Computed values

| Compound | Symmetry | System | Functional | Remark | Result |
|---|---|---|---|---|---|
| Ag2 K2 Te4 Ti1 | #132 | - | SCAN | - | average electron effective mass 1.00 m0 |
| Al2 Bi1 Sb1 | #115 | neutral Al vacancy defect, 32-atom host supercell | PBE+D3(BJ) | - | theoretical widest DOS gap near the Fermi level E_F 0.599 eV; theoretical E_LUMO − E_HOMO 0.000 eV |
| Al1 As1 In2 Sb2 | #8 | - | DFT-PBE | - | cell volume per atom 31.9 Å3/atom |
| Au1 Cu1 Pd1 Sn2 | #156 | (112̄0) slab, d_slab = 8.9 Å | DFT-PBEsol | - | γ_surf 0.83 J/m2 |
| Mg2 O8 Zr3 | #186 | - | DFT-PBE | - | VRH shear modulus G 54.51 GPa; Young's modulus (Voigt–Reuss–Hill average) 142.1 GPa; elastic stiffness constant C11 292.1 GPa; elastic stiffness constant C12 106.2 GPa |
| Y2Sc2InN5 | C2/m | (100) surface, 19.1 Å film | PET-MAD-S 1.6+D3(BJ) (machine-learned potential) | - | γ_surf 3.52 J/m2 |
| TiV3Co3PdSi4 | Pm | - | DFT-PBEsol | - | average distance d_avg from Co to the 4 nearest atoms 2.267 Å; average distance d_avg from Pd to the 4 nearest atoms 2.352 Å |
| Ta2NbWO8 | P-1 | - | DFT-PBEsol | doubtful: the cell and its end members may not have kept one structure | ΔH_mix relative to Nb₃WO₈ (C2/m) and Ta₃WO₈ (C2/m) -5.619 meV/atom |
| ordered W₀.₅Mo₀.₅TeO₆ | #123 | - | MACE-MPA-0 (machine-learned potential) | - | elastic stiffness constant C44 66.21 GPa; highest zone-center phonon frequency of the computed cell 874.3 1/cm; isotropic Poisson ratio (VRH) 0.236; speed of sound (longitudinal, polycrystalline) 7.732 km s⁻¹; shear sound speed (polycrystalline) 4.546 km s⁻¹; Debye characteristic temperature from elastic data 621.1 K |
| Al3 As2 Sb1 | #156 | (112̄0) slab, d_slab = 8.3 Å | DFT-PBE | - | conduction band minimum below the vacuum level 4.16 eV |
| ZrGeSi2N4O2 | P1 | - | DFT (LDA) | - | direction-averaged hole mass m_h (harmonic mean) 1.488 m0; ΔH_mix relative to GeSiN₂O (Cm) and ZrSiN₂O (Cm) 30.15 meV/atom |
| Hf2ZrSeS5 | - | sheet | HSE03 | - | ionization potential 6.61 eV |
| ScAlAs2 | R-3m | (11-20) surface, 5.7 Å film | optB86b-vdW | doubtful: it includes the strain energy of another functional's geometry | γ_surf 1.30 J/m2 |
| SnSiO4 | I-4 | (100) surface, 5.3 Å film | DFT-HSE06 | - | theoretical E_g (direct) 4.311 eV |
| delta-titanium dihydride | - | (110) slab, d_slab = 14.1 Å | DFT-PBE | - | γ_surf 1.63 J/m2 |
| Co3 Ni1 Si8 | #65 | Ru-for-Co substitution (site 2 of 2), 1 out of 6 | DFT-PBEsol | - | average DOS within approximately ±0.4 eV of the Fermi level 0.286 states/eV per atom |
| Pd1 Pt1 Si2 | #31 | - | DFT-PBEsol | - | cell length a 3.556 Å; unit cell dimension b 5.544 Å; c 5.965 Å; crystal density 10.10 g/cm^3; avg. NN distance r_NN 2.422 Å; min. internuclear distance 2.413 Å |
| BaSrTiSnO6 | F-43m | - | DFT (LDA) | - | ΔE_f -3.08 eV per atom |
| ordered HfAsBr₀.₅I₀.₅ | #25 | 2D sheet, 1-layer | PBE+D3(BJ) | doubtful | average DOS within approximately ±0.2 eV of the Fermi level 0.083 states/eV per atom |
| Ga1 In1 S3 | #161 | (112̄0) slab, d_slab = 6.4 Å | optB88-vdW | - | conduction band minimum below the vacuum level 5.33 eV |
| As2 In3 P1 | #156 | (112̄0) slab, d_slab = 8.5 Å | optB88-vdW | doubtful: it includes the strain energy of another functional's geometry | γ_surf 0.62 J/m2 |
| ferroelectric lithium tantalate | #161 | (112̄0) slab, d_slab = 7.8 Å | DFT-PBEsol | doubtful: it includes the strain energy of another functional's geometry | γ_surf 1.45 J/m2 |
| CoMnAs2 | Pmn21 | - | DFT-PBE | - | ΔE_f -0.23 eV per atom |
| cadmium selenide | - | slab model of the (110) surface, ~13 Å thick, outermost Se replaced by Te | DFT-PBE | - | avg. NN distance r_NN 2.673 Å; height difference Δz between the highest and lowest atoms 11.88 Å; separation between a replacement atom and the closest atom in the rest of the thin film 2.770 Å |